First-principles data

Task: estimate the RPBE//rev-vdW-DF2 result for Si2H6* → SiH3SiH2* + H* on the Si-terminated CoSi2(111) surface with 0.7 iPr-DAD/nm² preadsorbed (1.49 nm² cell, iPr-dad: 1,4-diisopropyl-1,4-diazabutadiene) (remark: not checked against measurements).
Answer: reaction energy (each species adsorbed separately) -0.86 eV

Task: estimate the r2SCAN+rVV10 result for one H2 molecule in a-Y2Si2O7 (at one cell's bottleneck, in a ring of 3 Y, 3 Si and 6 O atoms, centred 1.97 Å from the nearest atom of the undisturbed glass, closest contact H to O 1.90 Å) (remark: not checked against measurements; a learned potential made the glass).
Answer: barrier to permeation (highest point of the easiest path through the glass, relative to the free gas) 0.86 eV, barrier to diffusion (highest point of the easiest path through the glass, relative to the lowest site) 0.98 eV and zero-point correction to the barrier to permeation 0.16 eV

Task: estimate the binary-encounter-Bethe (BEB) theory on G0W0 levels//ωB97X-D3(BJ) result for gaseous Ti(OtBu) (name: (tert-butoxo)titanium) (remark: not checked against measurements; a ground state's spin is unsure).
Answer: total electron-impact ionization cross section at 8 eV 0.931 Å², total electron-impact ionization cross section at 10 eV 1.88 Å², total electron-impact ionization cross section at 12 eV 2.85 Å², total electron-impact ionization cross section at 15 eV 4.78 Å², total electron-impact ionization cross section at 20 eV 8.65 Å² and total electron-impact ionization cross section at 30 eV 13.9 Å²

Q: What does PBE0-D3(BJ)/SMD//B3LYP-D4 with no outer waters give for the aqueous conversion of [Fe(C9H6NO)(H2O)4]²⁺ (octahedral, sextet, ligand bound by 1 phenolic O and 1 ring N) to [Fe(C9H7NO)(OH)(H2O)4]²⁺ (octahedral, sextet, ligand bound by 1 phenolic O, protonated at ring N) (balanced by liquid water; ligand, in any protonation state: 8-hydroxyquinolinate) (remark: not checked against measurements; a ligand is largely a radical, so the oxidation state is only formal)?
A: The standard Gibbs energy change at 25 °C is 15.9 kJ/mol.

Task: estimate the HSE06 result for Hf on Ge's site next to interstitial H in alpha-quartz GeO2 in P3121 (charge 0, spin 1/2, about C1 symmetry, nucleus: O with 1 Ge at 1.72 Å and 1 Hf at 1.93 Å, 3.38 Å from the atom with the most spin) (remark: this charge is never the stable one).
Answer: isotropic ¹⁷O hyperfine coupling a -20.3 MHz, axial ¹⁷O hyperfine coupling b (A∥ = a + 2b) -1.26 MHz, quadrupole coupling eQVzz/h of ¹⁷O -5.54 MHz, field-gradient asymmetry η 0.14, net spin on the atom (in its Voronoi cell) 0.025 electrons and net s spin on the atom (in its PAW sphere) 0.002 electrons

Task: estimate the RPBE on rescaled r2SCAN geometries result for the V-C pair (V on Cu's site and interstitial C) in Cu in Fm-3m (108-site supercell, 3.06 Å apart, sharing 3 host neighbours, C beside 6 Cu) (remark: not checked against measurements).
Answer: binding energy (positive if they attract) 0.037 eV

Task: estimate the r2SCAN on r2SCAN+rVV10 geometries result for zirconium-doped 2H-MoS2 (P63/mmc) at a doping level of 7.7×10²⁰ atoms/cm³ (4.17% Mo-site substitution) (bulk layered crystal, periodic array of neutral dopants, at the undoped r2SCAN+rVV10 lattice, no spin-orbit coupling) (remark: not checked against measurements; its carriers just fill a band of the ordered array, and might be free in a random alloy).
Answer: shift on doping of the lowest level into which the valence band edge splits -0.694 eV, spectral weight of the lowest level into which the valence band edge splits 10 %, shift on doping of the second-lowest level into which the valence band edge splits 0.119 eV and spectral weight of the second-lowest level into which the valence band edge splits 88 %

Task: estimate the LAK on r2SCAN geometries result for In2O3 (cubic, Ia-3) with 6.25% Se occupancy of the In sublattice (1.9×10²¹ cm⁻³) (periodic array of neutral dopants, site beside 6 O, at the undoped r2SCAN lattice, site symmetry 1, no spin-orbit coupling) (remark: not checked against measurements; another form is close in energy, and other methods may prefer it).
Answer: computed mean energy of the lowest impurity band in the gap (above the valence band edge) 0.08 eV, computed bottom of the lowest impurity band in the gap (above the valence band edge) 0.04 eV, computed top of the lowest impurity band in the gap (above the valence band edge) 0.14 eV, filling of the lowest impurity band in the gap 100 %, share on Se of the lowest impurity band in the gap 0.0 % and share on Se's neighbors of the lowest impurity band in the gap 34 %